First-principles data

monoclinic gallium orthoniobate (C2/m, monoclinic), +1.5% biaxial strain in the (001) plane, other dimensions held by PET-MAD-S 1.6 (machine-learned potential) => energy difference ΔE with respect to the unstrained lattice 6.952 meV/atom, average in-plane normal stress (+ tensile, − compressive) 5.764 GPa
RbSrCaO6I (R3), at 2.5 GPa by HSE06 => V/N 15.6 Å3/atom
rhombohedral Na2SrPbBr6 (R3, rhombohedral) by WC => enthalpy of formation -1.73 eV atom⁻¹
3R-tungsten(IV) sulfide, +1.2% uniaxial strain along [11-20] by DSH => computed Eg^dir 2.326 eV [experimental value: unstrained WS2 (3R, R3m): smallest direct gap 2.06 eV (77 K, A exciton transition energy, exciton binding not added)]
orthorhombic barium indium oxide (Ima2, orthorhombic), +1% biaxial strain in the (001) plane by MACE-MPA-0 (machine-learned potential) => energy difference ΔE with respect to the unstrained lattice 1.844 meV/atom, average in-plane normal stress (+ tensile, − compressive) 1.637 GPa
BeAg2TiSe4 (I-4), at 2 GPa by CAM-B3LYP (remark: without LO-TO splitting) => highest Γ-point phonon frequency 458 cm⁻¹
tetragonal Sr2ScLaIr (P4/mmm, tetragonal) by PET-MAD-S 1.6 (machine-learned potential) => elastic modulus C44 18.15 GPa, Poisson's ratio (Hill) 0.281, polycrystalline longitudinal sound velocity 3.413 km/s, transverse sound velocity vt of the polycrystalline aggregate 1.884 km/s, elastic-constant Debye temperature TD 186.6 K
BiSbV2O8 (P2), +4.5% biaxial strain in the (100) plane, other dimensions held by HSE06 => computed band-gap energy 3.68 eV
zinc monoxide, -2.4% biaxial strain in the (10-10) plane by rigid-ion Morse (force field) => energy difference ΔE with respect to the unstrained lattice 6.308 meV/atom, average in-plane normal stress (+ tensile, − compressive) -3.532 GPa
trigonal Na3In3SeS5 (P31m, trigonal), at 0.5 GPa by DD-r2SCANH => computed Eg^dir 3.534 eV
hexagonal Ba2PdCuP2 (P-6m2, hexagonal) by r2SCAN => cell parameter a 4.204 Å, c 9.377 Å, density 5.861 g/cm^3, nearest-neighbor distance averaged over all atoms 2.742 Å
tetragonal NaAgHgSiTe4 (I-4, tetragonal) by PET-OMat-S (machine-learned potential) => enthalpy of formation -0.28 eV atom⁻¹
trigonal rubidium tellurite (P321, trigonal), -0.75% biaxial strain in the (0001) plane by HSE06 => lattice strain perpendicular to the (0001) planes 0.477 %
HfNiSi (I4/mmm) by HSE06 (remark: doubtful: it includes the strain energy of another functional's geometry) => enthalpy of formation -0.83 eV atom⁻¹
Ca3Al4Zn2 (P-62m), on the lattice of Ca3Al4Sn2 by r2SCAN => electrical resistivity at 300 K 28.5 uOhm cm
rhombohedral MgRh5 (R32, rhombohedral), +2.4% biaxial strain in the (0001) plane by r2SCAN (remark: without LO-TO splitting) => highest Γ-point phonon frequency 331 cm⁻¹
TlNbOBr4 (C2), at 4 GPa by RS-DDH => computed Eg^dir 1.973 eV
ScPdAs (F-43m) by LDA => effective mass of electrons 0.63 m0
rhombohedral Ta3Mo2 (R-3m, rhombohedral) by EAM (force field) (remark: without LO-TO splitting) => highest Γ-point phonon frequency 219 cm⁻¹
trigonal ordered Cd0.5Zn0.5S0.5Se0.5 (P3m1, trigonal), -0.8% biaxial strain in the (0001) plane by HSE06 => V/N 24.1 Å3/atom
cubic V3Fe (Pm-3n, cubic), -0.75% biaxial strain in the (001) plane by TM => DOS within ~0.2 eV of EF 0.793 states/eV per atom, energy difference ΔE with respect to the unstrained lattice 1.925 meV/atom, average in-plane normal stress (+ tensile, − compressive) -3.098 GPa
tetragonal ditantalum silicide (I4/mcm, tetragonal), +1.2% uniaxial strain along [100] by MACE-MPA-0 (machine-learned potential) => minimum optical phonon frequency ω_min at the Γ point (imaginary modes negative) 85.63 cm⁻¹
tetragonal Li2GaBSe4 (I-4, tetragonal) by PBEsol => effective mass of electrons 0.46 m0
monoclinic Rb2YScSe4 (P2/m, monoclinic), -1.2% uniaxial strain along [001] by r2SCAN => V/N 29.0 Å3/atom